We ran r2SCAN+rVV10 on β-W(110) on ScAlO3(100) (remark: this method failed a lab check: work of separation) and found that its separation work is 2.63 J m-2.
When a LaLuO3/LaScO3 heterostructure, coherently strained to (001)-oriented LaInO3 is calculated with a dielectric-dependent hybrid with spin–orbit coupling, the valence band offset of LaLuO3 with respect to LaScO3 is 0.278 eV, the calculated band gap of LaLuO3 is 6.608 eV and the calculated band gap of LaScO3 is 6.049 eV.
We ran r2SCAN+rVV10 with HSE06 band edges on P4/nmm CuMnAs(001) on P-4m2 Ga2AsP(100) [zincblende (110)] (remark: this method failed a lab check: a barrier's change between two metals on one substrate) and found that its electron barrier height is 1.15 eV and its hole barrier height is 0.61 eV.
When largely disordered Al3Pt deposited on a-HfO2, with 7 O/nm² at the interface is calculated with r2SCAN with HSE06 band edges (remark: a learned potential made the glass; doubtful), the hole barrier height is 4.425 eV.
We ran r2SCAN+rVV10 with HSE06 band edges on P-4m2 AlInAs2(100) [zincblende (110)] on F-43m CdSe(110) (remark: not checked against measurements) and found that its valence band offset of AlInAs2 with respect to CdSe is 0.76 eV and its conduction band offset of AlInAs2 with respect to CdSe is 0.76 eV.
We ran r2SCAN+rVV10 on ScGe(010) on KGa3(112) (remark: this method failed a lab check: work of separation) and found that its separation work is 1.23 J m-2.
When Ni3Ta deposited on a-Al2O3 is calculated with r2SCAN (remark: a learned potential made the glass; this method failed a lab check: effective work function on HfO₂), the Φ_m,eff is 4.277 eV.
We ran r2SCAN+rVV10 on ThNi2(10-10) on tetragonal GeO2(100) (remark: this method failed a lab check: work of separation) and found that its separation work is 2.15 J m-2.